Calculated properties

| crystal | symmetry | case | method | remark | result | experiment |
|---|---|---|---|---|---|---|
| tetragonal YC2 | I4/mmm | Ge substituting for C, 1 in 16 | HSE | - | substitution energy 2.1 eV | - |
| Cu2CdSnTe4 | I-42m | - | r²SCAN | - | lattice constant a 6.285 Å; lattice constant c 12.28 Å | a = 6.198, c = 12.256 Å (stannite, 300 K) |
| Ti3Nb3Ir2 | R32 | neutral Nb vacancy defect, 32-atom cell, from the pure elements | r²SCAN | - | formation energy 3.0 eV | - |
| Na4HF3 | Pm-3m | Li substitutional on Na (next to 4 F and 2 H), 1 in 16 | GGA-PBEsol | - | substitution energy -0.2 eV | - |
| CoSn2 | I4/mcm | - | HSE | doubtful: it includes the strain energy of another functional's geometry | formation energy 0.2 eV per atom | - |
| Sr2FeTaO6 | P21/c | - | r²SCAN | not the ground state | largest spin moment on one atom 4.081 μB | - |
| FeRh4Si2 | R-3m | (0001)-oriented surface, 19.9 Å film | GGA-PBEsol | - | net magnetic moment 0.6 μB per atom | - |
| AlSiTe | R-3m | two-dimensional crystal, 1 layer | HSE | - | mean electron effective mass 0.37 electron masses | - |
| GaAlBAs3 | Imm2 | (100)-oriented surface, 3.8 Å film | GGA-PBEsol | - | surface energy 0.6 J/m² | - |
| ordered In0.2Al0.8P0.2Sb0.8 | I-4 | (100)-oriented surface, 9.6 Å film | r²SCAN | - | mean distance to the nearest neighbour 2.592 Å; distance between the film's outermost nuclei 8.825 Å; shortest distance between two atoms 2.397 Å | - |
| VRh2Ga | P4/mmm | Ru substitutional on Rh, 1 in 16 | HSE | doubtful: the cells may differ in a second way, such as a distortion that only some of them made, so their differences needn't come from the stated change | substitution energy -0.1 eV | - |
| NbWCrN3 | Cm | neutral Cr-on-Nb antisite, 24-atom cell | r²SCAN | - | density of states within about 0.4 eV of the Fermi level 0.255 states/eV per atom; spin polarisation near the Fermi level 23.88 %; net spin moment of the cell 1.077 μB; largest spin moment on one atom 3.106 μB | - |
| Zr2FeSi2 | P4/mbm | (100)-oriented surface, 9.2 Å film | r²SCAN | - | computed band gap 0.0 eV | - |
| Ga6NP3As2 | Pm | neutral P-on-As antisite (site 2 of 2), 24-atom cell, from the pure elements | r²SCAN | - | formation energy -0.2 eV | - |
| Sr2Mo3WS12 | C2 | - | r²SCAN | - | volume 24 Å³ per atom | - |
| LiSnBr3 | R3c | (11-20)-oriented surface, 7.2 Å film | HISS | - | electron affinity 2.9 eV | - |
| Y2PdGa | Fm-3m | (110) surface, 5.0 Å film | r2SCAN+D3(BJ)-ATM | - | surface energy 1.2 J/m² | - |
| Zr4Sb2AsP | P-3m1 | (11-20) surface, 9.6 Å film | HSE | doubtful: it includes the strain energy of another functional's geometry | surface energy 1.6 J/m² | - |
| Ta3Mo | Pmma | (100)-oriented surface, 6.9 Å film | r2SCAN+SOC | - | work function 4.8 eV | - |
| Fe2Al | I4/mmm | (100)-oriented surface, 4.3 Å film | HSE | - | work function 3.7 eV | - |
| Mg2SeI2 | - | S substitutional on Se in a sheet, 1 in 7 | vdW-DF2 | doubtful: it includes the strain energy of another functional's geometry | substitution energy -0.5 eV | - |
| TiNb3CN3 | R3m | (11-20)-oriented surface, 7.7 Å film | GGA-PBEsol | - | surface energy 2.8 J/m² | - |
| Fe14AlSi | P4/mmm | neutral Fe vacancy (site 5 of 5), 32-atom cell | r²SCAN | - | density of states within about 0.4 eV of the Fermi level 0.609 states/eV per atom; spin polarisation near the Fermi level -41.22 %; net spin moment of the cell 68.6 μB; largest spin moment on one atom 2.931 μB | - |
| VMoN2 | P-6m2 | (11-20) surface, 7.0 Å film | r²SCAN | - | work function 4.4 eV | - |